DFT results

Compound & Space group & Method & Result \\
\hline
defect chalcopyrite Ga₂CdSe₄ & - & r²SCAN+rVV10 & band center ε_4p − E_VBM of occupied Se states -2.11 eV \\
ordered GeTe₀.₈Se₀.₂ & C2/m & r²SCAN+rVV10 & mean Bader atomic volume of germanium 19.6 Å³; mean Bader atomic volume of tellurium 31.8 Å³; mean Bader atomic volume of selenium 27.2 Å³ \\